Computed values

We ran r²SCAN+rVV10 on Au2Se7Sr8 (space group R-3m, No. 166) and found that its density is 5.34 g/cm³, its energy above the convex hull of competing phases is 68 meV atom⁻¹ and its energy of cohesion is 4.49 eV atom⁻¹.
When Zr8Ge8Sb2AsTe5 (space group P4mm) is calculated with DFT (r2SCAN), the density is 7.36 g/cm³, the energy above the convex hull of competing phases is 28 meV atom⁻¹, the energy of cohesion is 4.80 eV atom⁻¹ and the electronic density of states at the Fermi level N(EF) is 0.21 per eV per atom.
We ran DFT (r2SCAN) on Ca3O (space group P-3m1) (no spin) and found that its density is 2.17 g/cm³, its energy of cohesion is 3.74 eV atom⁻¹ and its electronic density of states at the Fermi level N(EF) is 0.609 per eV per atom.
We ran DFT (r2SCAN) on ClO3Sn2Y (space group P4/nmm, No. 129) and found that its density is 5.55 g/cm³, its energy above the convex hull of competing phases is 44 meV atom⁻¹ and its energy of cohesion is 5.16 eV atom⁻¹.
When Ca2Cu6FeO24Pt7 (space group P-1, No. 2) is calculated with r²SCAN+U, the density is 9.00 g/cm³ and the electronic density of states at the Fermi level N(EF) is 0.277 per eV per atom.
Experiment gives Sc2Te3 (phase not stated) a density of 5.29 g/cm³ and a cohesive energy of 4.38 eV per atom (heats of formation). When Sc2Te3 (scandium(III) telluride) (space group R-3c, No. 167) is calculated with r²SCAN+rVV10, the density is 5.22 g/cm³, the energy above the convex hull of competing phases is 37 meV atom⁻¹ and the energy of cohesion is 4.59 eV atom⁻¹.
We ran DFT (r2SCAN) on Ca3Cu4MgN4 (space group P-4m2, No. 115) and found that its density is 4.39 g/cm³ and its energy of cohesion is 4.15 eV atom⁻¹.
We ran DFT (r2SCAN) on Cs3AuO (cesium auride oxide) (space group Pnma, No. 62) and found that its density is 5.42 g/cm³, its energy above the convex hull of competing phases is 67 meV atom⁻¹ and its energy of cohesion is 2.44 eV atom⁻¹.
When O9Sn2Sr5 (space group P42/mnm, No. 136) is calculated with DFT (r2SCAN), the density is 5.51 g/cm³, the energy above the convex hull of competing phases is 22 meV atom⁻¹ and the energy of cohesion is 5.23 eV atom⁻¹.
When Ca2N2Zn (space group I4/mmm, No. 139) is calculated with DFT (r2SCAN), the density is 3.61 g/cm³, the energy above the convex hull of competing phases is -120 meV atom⁻¹ and the energy of cohesion is 3.91 eV atom⁻¹.
We ran DFT (r2SCAN) on Co3Ge6NiTe6 (space group R-3, No. 148) and found that its density is 7.11 g/cm³, its energy above the convex hull of competing phases is 23 meV atom⁻¹, its energy of cohesion is 3.61 eV atom⁻¹ and its electronic density of states at the Fermi level N(EF) is 0.24 per eV per atom.
When K2P7Pd9Zr3 (space group P-6, No. 174) is calculated with r²SCAN+rVV10, the density is 7.35 g/cm³, the energy above the convex hull of competing phases is 8 meV atom⁻¹, the energy of cohesion is 4.87 eV atom⁻¹ and the electronic density of states at the Fermi level N(EF) is 0.42 per eV per atom.